Simulation summary

Calculations on YScInN3 in Imm2 with r2SCAN meta-GGA yield an energy relative to the C2/m order with 57% unlike pairs of 0.051 meV/atom.